First-principles data

1. CoAgCu6 in Pmm2: PBEsol atomic volume 11.9 Å^3/atom
2. orthorhombic Cd5Ir6Al in Immm: PBEsol atomic volume 15.8 Å^3/atom